Relaxed structures from a DFT study of SiCl3 adsorbed on Si-terminated IrSi(011) (axes b < a < c) precovered with 10.2 P per nm²

They can include metastable forms and reference structures, such as a clean host or a free molecule. Learned potentials proposed many of the starting structures, and made any amorphous part.

A slab (Cl3Ir48P16Si49), relaxed in rev-vdW-DF2 with the first 48 atoms held:
116
Lattice="13.176 0 0 -5.5698 11.9409 0 0 0 27.5" pbc="T T F"
Si 6.923 2.416 6
Si -0.296 2.818 6
Si 2.237 5.401 6
Si 8.194 5.803 6
Si -2.449 8.386 6
Si 3.507 8.788 6
Si 6.04 11.371 6
Si -1.179 11.774 6
Ir 0.398 0.6 6.788
Ir 4.62 2.107 6.788
Ir 8.888 3.585 6.788
Ir -0.066 5.092 6.788
Ir 4.201 6.571 6.788
Ir 8.423 8.078 6.788
Ir -0.485 9.556 6.788
Ir 3.737 11.063 6.788
Ir 6.696 0.194 7.05
Ir 10.963 1.672 7.05
Ir 2.009 3.179 7.05
Ir 6.277 4.657 7.05
Ir -2.677 6.164 7.05
Ir 1.59 7.643 7.05
Ir 5.812 9.15 7.05
Ir -3.096 10.628 7.05
Si 2.703 0.961 7.837
Si 8.66 1.364 7.837
Si 11.193 3.947 7.837
Si 3.973 4.349 7.837
Si 6.506 6.932 7.837
Si -0.713 7.334 7.837
Si 1.82 9.917 7.837
Si 7.777 10.319 7.837
Si 12.434 0.724 8.916
Si 5.215 1.126 8.916
Si 7.747 3.709 8.916
Si 0.528 4.111 8.916
Si 3.061 6.694 8.916
Si 9.018 7.096 8.916
Si -1.625 9.68 8.916
Si 4.331 10.082 8.916
Ir 10.131 0.415 9.704
Ir 1.222 1.894 9.704
Ir 5.444 3.401 9.704
Ir 9.712 4.879 9.704
Ir 0.758 6.386 9.704
Ir 5.025 7.864 9.704
Ir -3.929 9.371 9.704
Ir 0.339 10.849 9.704
Ir 3.327 0.017 10.039
Ir 7.537 1.512 10.034
Ir -1.354 3.008 10.008
Ir 2.851 4.517 10.019
Ir 7.136 5.988 10.016
Ir -1.835 7.505 10.025
Ir 2.434 8.959 9.989
Ir 6.652 10.484 10.026
Si 3.491 2.316 10.726
Si 9.554 2.653 10.704
Si -1.19 5.303 10.718
Si 4.862 5.657 10.704
Si 7.289 8.29 10.731
Si 0.181 8.626 10.74
Si 2.629 11.227 10.787
Si -4.526 11.609 10.756
Si 0.149 2.036 11.829
Si 6.013 2.463 11.826
Si 8.635 5.022 11.827
Si 1.323 5.492 11.829
Si 3.936 8.044 11.842
Si -3.346 8.46 11.837
Si -0.729 10.98 11.845
Si 5.134 11.422 11.869
Ir 11.047 1.767 12.671
Ir 2.039 3.271 12.721
Ir 6.332 4.737 12.691
Ir -2.639 6.265 12.731
Ir 1.678 7.764 12.746
Ir -3.033 10.71 12.742
Ir 6.741 0.284 12.751
Ir 4.047 1.216 12.811
Ir 8.306 2.691 12.767
Ir -0.632 4.235 12.809
Ir 3.595 5.65 12.754
Ir 7.855 7.188 12.805
Ir -1.042 8.669 12.833
Ir 5.838 9.211 12.767
Ir 7.424 11.645 12.858
Ir 3.216 10.266 12.988
Si 4.402 3.513 13.646
Si 10.244 3.98 13.639
Si 5.556 6.915 13.65
Si 9.096 0.597 13.714
Si 1.757 1.005 13.672
Si -0.275 6.511 13.673
Si 8.208 9.467 13.671
Si 0.888 9.966 13.718
P 5.436 0.748 14.632
P 12.03 0.917 14.637
P 0.769 3.761 14.611
P 7.298 3.758 14.587
P 2.635 6.696 14.592
P 9.242 6.702 14.621
P -2.083 9.728 14.634
P 4.622 9.525 14.751
P 5.489 2.848 15.638
P 9.173 4.645 15.637
P 0.837 5.81 15.641
P 4.483 7.428 15.64
P 0.691 1.757 15.65
P -3.892 8.78 15.659
P -0.239 10.661 15.683
P 10.142 1.034 15.776
Si 4.669 11.463 17.462
Cl 2.995 10.257 17.576
Cl 6.414 10.369 17.57
Cl 10.213 0.674 19.174

A slab (Cl3Ir48P16Si49), relaxed in rev-vdW-DF2 with the first 48 atoms held:
116
Lattice="13.176 0 0 -5.5698 11.9409 0 0 0 27.5" pbc="T T F"
Si 6.923 2.416 6
Si -0.296 2.818 6
Si 2.237 5.401 6
Si 8.194 5.803 6
Si -2.449 8.386 6
Si 3.507 8.788 6
Si 6.04 11.371 6
Si -1.179 11.774 6
Ir 0.398 0.6 6.788
Ir 4.62 2.107 6.788
Ir 8.888 3.585 6.788
Ir -0.066 5.092 6.788
Ir 4.201 6.571 6.788
Ir 8.423 8.078 6.788
Ir -0.485 9.556 6.788
Ir 3.737 11.063 6.788
Ir 6.696 0.194 7.05
Ir 10.963 1.672 7.05
Ir 2.009 3.179 7.05
Ir 6.277 4.657 7.05
Ir -2.677 6.164 7.05
Ir 1.59 7.643 7.05
Ir 5.812 9.15 7.05
Ir -3.096 10.628 7.05
Si 2.703 0.961 7.837
Si 8.66 1.364 7.837
Si 11.193 3.947 7.837
Si 3.973 4.349 7.837
Si 6.506 6.932 7.837
Si -0.713 7.334 7.837
Si 1.82 9.917 7.837
Si 7.777 10.319 7.837
Si 12.434 0.724 8.916
Si 5.215 1.126 8.916
Si 7.747 3.709 8.916
Si 0.528 4.111 8.916
Si 3.061 6.694 8.916
Si 9.018 7.096 8.916
Si -1.625 9.68 8.916
Si 4.331 10.082 8.916
Ir 10.131 0.415 9.704
Ir 1.222 1.894 9.704
Ir 5.444 3.401 9.704
Ir 9.712 4.879 9.704
Ir 0.758 6.386 9.704
Ir 5.025 7.864 9.704
Ir -3.929 9.371 9.704
Ir 0.339 10.849 9.704
Ir 3.333 0.017 10.015
Ir 7.538 1.534 10.024
Ir -1.37 2.988 9.988
Ir 2.849 4.513 10.025
Ir 7.13 5.987 10.038
Ir -1.837 7.482 10.033
Ir 2.449 8.978 10.008
Ir 6.653 10.487 10.019
Si 3.485 2.319 10.73
Si 9.554 2.655 10.739
Si 7.294 8.286 10.725
Si 0.181 8.623 10.704
Si 2.613 11.273 10.717
Si -4.511 11.627 10.703
Si -1.174 5.256 10.787
Si 4.847 5.638 10.755
Si 0.133 2.072 11.841
Si 6.026 2.489 11.837
Si 8.643 5.009 11.844
Si 3.951 8.006 11.828
Si -3.361 8.433 11.826
Si -0.739 10.992 11.826
Si 5.125 11.461 11.828
Si 1.33 5.45 11.868
Ir 6.733 0.294 12.73
Ir 11.05 1.791 12.744
Ir 6.34 4.738 12.741
Ir 1.673 7.736 12.671
Ir 5.84 9.241 12.72
Ir -3.042 10.706 12.69
Ir 4.05 1.217 12.805
Ir 8.33 2.698 12.833
Ir 2.032 3.24 12.767
Ir -2.634 6.255 12.75
Ir 7.848 7.186 12.812
Ir -1.067 8.66 12.767
Ir 3.169 10.205 12.809
Ir 7.398 11.619 12.753
Ir 3.619 5.673 12.857
Ir -0.589 4.295 12.988
Si 1.752 0.943 13.649
Si 8.204 9.482 13.646
Si 0.87 9.95 13.639
Si 9.097 0.539 13.672
Si 4.403 3.496 13.671
Si 10.26 3.994 13.718
Si -0.278 6.566 13.714
Si 5.559 6.974 13.671
P 5.438 0.731 14.62
P 12.007 0.724 14.591
P 7.289 3.756 14.633
P 9.238 6.718 14.632
P 2.657 6.887 14.636
P -2.076 9.727 14.587
P 4.57 9.731 14.611
P 0.816 3.553 14.751
P 0.678 1.455 15.64
P 4.493 7.726 15.65
P -3.885 8.818 15.637
P -0.2 10.616 15.637
P 4.639 11.78 15.64
P 5.48 2.809 15.659
P 9.132 4.689 15.683
P 0.769 7.004 15.775
Si 0.87 5.492 17.462
Cl -0.805 4.289 17.578
Cl 2.616 4.397 17.566
Cl 0.846 6.643 19.175

A slab (Cl3Ir48P16Si49), relaxed in rev-vdW-DF2 with the first 48 atoms held:
116
Lattice="13.176 0 0 -5.5698 11.9409 0 0 0 27.5" pbc="T T F"
Si 6.923 2.416 6
Si -0.296 2.818 6
Si 2.237 5.401 6
Si 8.194 5.803 6
Si -2.449 8.386 6
Si 3.507 8.788 6
Si 6.04 11.371 6
Si -1.179 11.774 6
Ir 0.398 0.6 6.788
Ir 4.62 2.107 6.788
Ir 8.888 3.585 6.788
Ir -0.066 5.092 6.788
Ir 4.201 6.571 6.788
Ir 8.423 8.078 6.788
Ir -0.485 9.556 6.788
Ir 3.737 11.063 6.788
Ir 6.696 0.194 7.05
Ir 10.963 1.672 7.05
Ir 2.009 3.179 7.05
Ir 6.277 4.657 7.05
Ir -2.677 6.164 7.05
Ir 1.59 7.643 7.05
Ir 5.812 9.15 7.05
Ir -3.096 10.628 7.05
Si 2.703 0.961 7.837
Si 8.66 1.364 7.837
Si 11.193 3.947 7.837
Si 3.973 4.349 7.837
Si 6.506 6.932 7.837
Si -0.713 7.334 7.837
Si 1.82 9.917 7.837
Si 7.777 10.319 7.837
Si 12.434 0.724 8.916
Si 5.215 1.126 8.916
Si 7.747 3.709 8.916
Si 0.528 4.111 8.916
Si 3.061 6.694 8.916
Si 9.018 7.096 8.916
Si -1.625 9.68 8.916
Si 4.331 10.082 8.916
Ir 10.131 0.415 9.704
Ir 1.222 1.894 9.704
Ir 5.444 3.401 9.704
Ir 9.712 4.879 9.704
Ir 0.758 6.386 9.704
Ir 5.025 7.864 9.704
Ir -3.929 9.371 9.704
Ir 0.339 10.849 9.704
Ir 3.319 0.003 10.033
Ir 7.542 1.534 10.002
Ir -1.353 3.003 10.038
Ir 2.851 4.515 10.035
Ir 7.136 5.983 10.021
Ir -1.834 7.498 10.042
Ir 2.442 8.967 10.025
Ir 6.651 10.488 10.013
Si 3.492 2.305 10.728
Si 9.554 2.654 10.717
Si -1.213 5.308 10.75
Si 4.869 5.635 10.721
Si 7.316 8.289 10.704
Si 0.171 8.625 10.74
Si 2.62 11.269 10.706
Si -4.504 11.591 10.74
Si 0.143 2.014 11.84
Si 6.005 2.464 11.819
Si 8.66 5.001 11.839
Si 1.319 5.452 11.835
Si 3.93 7.972 11.824
Si -0.787 10.953 11.841
Si 5.143 11.433 11.828
Si -3.35 8.452 11.874
Ir 6.729 0.28 12.645
Ir 11.024 1.738 12.747
Ir 2.047 3.256 12.74
Ir 6.325 4.696 12.715
Ir 1.648 7.705 12.735
Ir 5.856 9.225 12.678
Ir 4.028 1.173 12.807
Ir 8.321 2.676 12.792
Ir -0.645 4.183 12.812
Ir 3.621 5.66 12.798
Ir -2.626 6.279 12.833
Ir 7.829 7.124 12.751
Ir -1.053 8.685 12.838
Ir 3.164 10.149 12.78
Ir 7.44 11.646 12.811
Ir -3.057 10.666 12.895
Si 9.078 0.497 13.641
Si 5.557 6.944 13.636
Si 1.744 0.981 13.702
Si 4.386 3.481 13.652
Si 10.236 3.962 13.68
Si -0.285 6.481 13.681
Si 8.145 9.444 13.684
Si 0.906 9.956 13.654
P 5.502 0.743 14.568
P 11.972 0.748 14.635
P 0.754 3.718 14.626
P 7.265 3.703 14.6
P 2.62 6.729 14.619
P 4.571 9.674 14.586
P 9.115 6.604 14.65
P -1.916 9.768 14.736
P 5.478 2.777 15.627
P 4.51 7.645 15.637
P -0.013 10.736 15.638
P 4.57 11.738 15.636
P 0.655 1.699 15.676
P 9.075 4.61 15.657
P 0.81 5.787 15.659
P 8.271 8.326 15.752
Si -3.478 8.935 17.41
Cl -1.726 7.847 17.524
Cl -3.151 10.975 17.542
Cl 8.671 8.453 19.138

A slab (Cl3Ir48P16Si49), relaxed in rev-vdW-DF2 with the first 48 atoms held:
116
Lattice="13.176 0 0 -5.5698 11.9409 0 0 0 27.5" pbc="T T F"
Si 6.923 2.416 6
Si -0.296 2.818 6
Si 2.237 5.401 6
Si 8.194 5.803 6
Si -2.449 8.386 6
Si 3.507 8.788 6
Si 6.04 11.371 6
Si -1.179 11.774 6
Ir 0.398 0.6 6.788
Ir 4.62 2.107 6.788
Ir 8.888 3.585 6.788
Ir -0.066 5.092 6.788
Ir 4.201 6.571 6.788
Ir 8.423 8.078 6.788
Ir -0.485 9.556 6.788
Ir 3.737 11.063 6.788
Ir 6.696 0.194 7.05
Ir 10.963 1.672 7.05
Ir 2.009 3.179 7.05
Ir 6.277 4.657 7.05
Ir -2.677 6.164 7.05
Ir 1.59 7.643 7.05
Ir 5.812 9.15 7.05
Ir -3.096 10.628 7.05
Si 2.703 0.961 7.837
Si 8.66 1.364 7.837
Si 11.193 3.947 7.837
Si 3.973 4.349 7.837
Si 6.506 6.932 7.837
Si -0.713 7.334 7.837
Si 1.82 9.917 7.837
Si 7.777 10.319 7.837
Si 12.434 0.724 8.916
Si 5.215 1.126 8.916
Si 7.747 3.709 8.916
Si 0.528 4.111 8.916
Si 3.061 6.694 8.916
Si 9.018 7.096 8.916
Si -1.625 9.68 8.916
Si 4.331 10.082 8.916
Ir 10.131 0.415 9.704
Ir 1.222 1.894 9.704
Ir 5.444 3.401 9.704
Ir 9.712 4.879 9.704
Ir 0.758 6.386 9.704
Ir 5.025 7.864 9.704
Ir -3.929 9.371 9.704
Ir 0.339 10.849 9.704
Ir 3.327 0.018 10.014
Ir 7.535 1.529 10.004
Ir -1.352 3.005 10.017
Ir 2.849 4.516 10.018
Ir 7.119 5.97 9.974
Ir -1.84 7.495 10.044
Ir 2.443 8.969 10.031
Ir 6.65 10.459 10.022
Si 3.49 2.315 10.715
Si 9.547 2.672 10.691
Si -1.201 5.306 10.737
Si 4.866 5.64 10.735
Si 0.168 8.622 10.74
Si 2.612 11.268 10.706
Si -4.51 11.599 10.703
Si 7.321 8.233 10.809
Si 0.144 2.021 11.825
Si 5.994 2.483 11.82
Si 8.624 5.07 11.835
Si 1.339 5.462 11.837
Si 3.956 7.98 11.843
Si -0.766 10.96 11.828
Si 5.124 11.398 11.817
Si -3.37 8.444 11.882
Ir 6.711 0.262 12.669
Ir 11.005 1.729 12.672
Ir 8.267 2.646 12.724
Ir 2.048 3.269 12.723
Ir 6.359 4.764 12.707
Ir 1.648 7.701 12.737
Ir -3.032 10.708 12.717
Ir 4.044 1.225 12.8
Ir -0.641 4.18 12.793
Ir 3.652 5.675 12.838
Ir -2.654 6.235 12.805
Ir -1.077 8.652 12.827
Ir 5.845 9.244 12.752
Ir 3.147 10.143 12.785
Ir 7.419 11.645 12.763
Ir 7.892 7.291 13.026
Si 9.057 0.51 13.614
Si 1.745 0.983 13.648
Si 10.242 3.888 13.613
Si 4.407 3.507 13.666
Si -0.293 6.471 13.679
Si 5.569 6.983 13.726
Si 0.867 9.938 13.655
Si 8.189 9.574 13.767
P 5.464 0.731 14.58
P 11.956 0.752 14.58
P 0.75 3.707 14.612
P 7.296 3.687 14.566
P 2.604 6.734 14.631
P 4.528 9.713 14.615
P 9.234 6.417 14.736
P -2.056 9.796 14.655
P 0.652 1.664 15.634
P 5.534 2.78 15.624
P 9.186 4.368 15.631
P -0.166 10.685 15.622
P 4.551 11.799 15.606
P 0.796 5.778 15.658
P 4.429 7.684 15.691
P -4.266 9.91 15.96
Si 9.458 7.799 16.529
Cl 6.873 9.993 16.933
Cl -1.851 7.683 17.417
Cl 8.12 6.92 17.843

A slab (Cl3Ir48P16Si49), relaxed in rev-vdW-DF2 with the first 48 atoms held:
116
Lattice="13.176 0 0 -5.5698 11.9409 0 0 0 27.5" pbc="T T F"
Si 6.923 2.416 6
Si -0.296 2.818 6
Si 2.237 5.401 6
Si 8.194 5.803 6
Si -2.449 8.386 6
Si 3.507 8.788 6
Si 6.04 11.371 6
Si -1.179 11.774 6
Ir 0.398 0.6 6.788
Ir 4.62 2.107 6.788
Ir 8.888 3.585 6.788
Ir -0.066 5.092 6.788
Ir 4.201 6.571 6.788
Ir 8.423 8.078 6.788
Ir -0.485 9.556 6.788
Ir 3.737 11.063 6.788
Ir 6.696 0.194 7.05
Ir 10.963 1.672 7.05
Ir 2.009 3.179 7.05
Ir 6.277 4.657 7.05
Ir -2.677 6.164 7.05
Ir 1.59 7.643 7.05
Ir 5.812 9.15 7.05
Ir -3.096 10.628 7.05
Si 2.703 0.961 7.837
Si 8.66 1.364 7.837
Si 11.193 3.947 7.837
Si 3.973 4.349 7.837
Si 6.506 6.932 7.837
Si -0.713 7.334 7.837
Si 1.82 9.917 7.837
Si 7.777 10.319 7.837
Si 12.434 0.724 8.916
Si 5.215 1.126 8.916
Si 7.747 3.709 8.916
Si 0.528 4.111 8.916
Si 3.061 6.694 8.916
Si 9.018 7.096 8.916
Si -1.625 9.68 8.916
Si 4.331 10.082 8.916
Ir 10.131 0.415 9.704
Ir 1.222 1.894 9.704
Ir 5.444 3.401 9.704
Ir 9.712 4.879 9.704
Ir 0.758 6.386 9.704
Ir 5.025 7.864 9.704
Ir -3.929 9.371 9.704
Ir 0.339 10.849 9.704
Ir 3.332 0.023 10.009
Ir 7.537 1.531 10.019
Ir -1.353 3.003 10.016
Ir 2.852 4.52 10.025
Ir 7.12 5.973 9.988
Ir -1.838 7.499 10.025
Ir 2.443 8.972 10.038
Ir 6.653 10.468 10.033
Si 3.496 2.318 10.718
Si 9.548 2.672 10.704
Si -1.202 5.305 10.73
Si 4.868 5.641 10.739
Si 2.608 11.271 10.726
Si -4.505 11.608 10.704
Si 7.315 8.241 10.787
Si 0.161 8.624 10.755
Si 0.145 2.037 11.826
Si 6.009 2.506 11.829
Si 8.622 5.058 11.842
Si 1.34 5.475 11.837
Si 3.957 7.995 11.844
Si -0.735 10.992 11.829
Si 5.128 11.419 11.826
Si -3.357 8.437 11.869
Ir 6.724 0.286 12.72
Ir 11.018 1.751 12.691
Ir 2.047 3.28 12.731
Ir 6.364 4.778 12.745
Ir 1.653 7.724 12.741
Ir -3.014 10.722 12.673
Ir 4.053 1.25 12.809
Ir 8.281 2.664 12.753
Ir -0.636 4.203 12.805
Ir 3.644 5.684 12.833
Ir -2.653 6.226 12.767
Ir 5.856 9.241 12.75
Ir 3.162 10.172 12.812
Ir 7.422 11.647 12.767
Ir -1.067 8.659 12.858
Ir 7.902 7.281 12.989
Si 9.087 0.528 13.646
Si 1.754 0.995 13.64
Si 10.242 3.93 13.649
Si 4.41 3.526 13.672
Si -0.283 6.482 13.67
Si 5.574 6.98 13.718
Si 8.211 9.553 13.715
Si 0.872 9.961 13.672
P 5.454 0.776 14.611
P 11.983 0.772 14.587
P 0.751 3.717 14.621
P 7.321 3.71 14.592
P 2.602 6.742 14.633
P 4.551 9.704 14.632
P -2.031 9.871 14.638
P 9.307 6.539 14.751
P 0.683 1.66 15.637
P 5.522 2.825 15.641
P 9.168 4.441 15.639
P 4.605 11.803 15.638
P 0.793 5.796 15.659
P 4.445 7.675 15.683
P -0.194 10.712 15.651
P -3.921 9.99 15.775
Si -3.843 8.478 17.461
Cl 7.658 7.273 17.561
Cl -2.096 7.389 17.591
Cl -3.896 9.632 19.173

A slab (Ir48P16Si48), relaxed in rev-vdW-DF2 with the first 48 atoms held:
112
Lattice="13.176 0 0 -5.5698 11.9409 0 0 0 27.5" pbc="T T F"
Si 6.923 2.416 6
Si -0.296 2.818 6
Si 2.237 5.401 6
Si 8.194 5.803 6
Si -2.449 8.386 6
Si 3.507 8.788 6
Si 6.04 11.371 6
Si -1.179 11.774 6
Ir 0.398 0.6 6.788
Ir 4.62 2.107 6.788
Ir 8.888 3.585 6.788
Ir -0.066 5.092 6.788
Ir 4.201 6.571 6.788
Ir 8.423 8.078 6.788
Ir -0.485 9.556 6.788
Ir 3.737 11.063 6.788
Ir 6.696 0.194 7.05
Ir 10.963 1.672 7.05
Ir 2.009 3.179 7.05
Ir 6.277 4.657 7.05
Ir -2.677 6.164 7.05
Ir 1.59 7.643 7.05
Ir 5.812 9.15 7.05
Ir -3.096 10.628 7.05
Si 2.703 0.961 7.837
Si 8.66 1.364 7.837
Si 11.193 3.947 7.837
Si 3.973 4.349 7.837
Si 6.506 6.932 7.837
Si -0.713 7.334 7.837
Si 1.82 9.917 7.837
Si 7.777 10.319 7.837
Si 12.434 0.724 8.916
Si 5.215 1.126 8.916
Si 7.747 3.709 8.916
Si 0.528 4.111 8.916
Si 3.061 6.694 8.916
Si 9.018 7.096 8.916
Si -1.625 9.68 8.916
Si 4.331 10.082 8.916
Ir 10.131 0.415 9.704
Ir 1.222 1.894 9.704
Ir 5.444 3.401 9.704
Ir 9.712 4.879 9.704
Ir 0.758 6.386 9.704
Ir 5.025 7.864 9.704
Ir -3.929 9.371 9.704
Ir 0.339 10.849 9.704
Ir 3.331 0.018 10.03
Ir 7.539 1.533 10.03
Ir -1.355 3.003 10.031
Ir 2.853 4.519 10.031
Ir 7.134 5.988 10.031
Ir -1.834 7.504 10.031
Ir 2.448 8.973 10.03
Ir 6.656 10.49 10.031
Si 3.496 2.317 10.736
Si 9.553 2.655 10.736
Si -1.19 5.302 10.736
Si 4.866 5.641 10.737
Si 7.299 8.287 10.736
Si 0.18 8.626 10.736
Si 2.613 11.272 10.736
Si -4.506 11.611 10.735
Si 0.15 2.036 11.838
Si 6.027 2.489 11.838
Si 8.639 5.02 11.838
Si 1.341 5.474 11.838
Si 3.953 8.006 11.838
Si -3.346 8.458 11.838
Si -0.733 10.991 11.838
Si 5.143 11.444 11.838
Ir 6.739 0.297 12.739
Ir 11.038 1.754 12.74
Ir 2.053 3.282 12.738
Ir 6.351 4.739 12.741
Ir -2.634 6.266 12.739
Ir 1.666 7.725 12.739
Ir 5.855 9.252 12.739
Ir -3.021 10.709 12.737
Ir 4.049 1.225 12.823
Ir 8.331 2.695 12.825
Ir -0.636 4.211 12.824
Ir 3.645 5.68 12.826
Ir 7.852 7.195 12.823
Ir -1.041 8.665 12.825
Ir 3.166 10.182 12.825
Ir 7.447 11.65 12.823
Si 9.099 0.525 13.672
Si 1.758 1.003 13.671
Si 4.412 3.509 13.672
Si 10.248 3.99 13.672
Si -0.273 6.495 13.673
Si 5.561 6.975 13.673
Si 8.215 9.48 13.671
Si 0.875 9.96 13.672
P 5.449 0.744 14.632
P 11.99 0.775 14.632
P 0.764 3.729 14.633
P 7.302 3.759 14.634
P 2.617 6.747 14.634
P 9.252 6.714 14.632
P -2.071 9.731 14.632
P 4.567 9.7 14.633
P 0.687 1.693 15.662
P 5.488 2.826 15.664
P 9.174 4.678 15.664
P 0.805 5.811 15.664
P 4.488 7.663 15.664
P -3.885 8.797 15.662
P -0.2 10.648 15.663
P 4.608 11.783 15.664
